DFT results

crystal  space group  functional  total magnetic moment per atom [Bohr magnetons per atom]
CuMn2As2O8  P-1  TPSSh  0.85